Simulation summary

MgTiSiO<sub>5</sub> (P1, triclinic), Cu substituting for Mg (Cu<sub>Mg</sub>) (site 2 of 2), sublattice concentration 1/4
functional: DFT-PBEsol
unit-cell parameter a: 5.135 Å
cell parameter along the b axis: 5.369 Å
lattice constant c: 7.019 Å
⟨d<sub>NN</sub>⟩ (dopant site, 5-fold coordination): 2.084 Å
change in average atomic volume: -0.154 %

Fe<sub>2</sub>Pd<sub>8</sub>Ag, slab cut parallel to the (100) plane, about 13 Å thick, orientation given in the ordered crystal's axes, with manganese in place of the outermost iron
functional: DFT-PBEsol
magnetization M: 0.8 μ_B/atom

SrAg<sub>2</sub>GaGe (I4mm, tetragonal), Zn substituting for Ag (Zn<sub>Ag</sub>), sublattice concentration 1/10
functional: DFT-r2SCAN
substitution energy: -0.3 eV

MnCu2O5 (C2/m), neutral Mn-on-Cu antisite (4-fold site), 32-atom cell, from the pure elements
functional: DFT-PBEsol
remark: doubtful
formation energy E<sub>f</sub>: -2.9 eV